Simulation summary

When SrAgLiSi₂ (I4̄m2) (keeping the SrAgCuSi₂ lattice) is calculated with DFT-PBEsol, the phonon-limited resistivity at 300 K is 15.3 μΩ cm.
When V2Mo (P-3m1) is calculated with DFT-PBEsol, the phonon-limited resistivity at 300 K is 14.6 μΩ cm.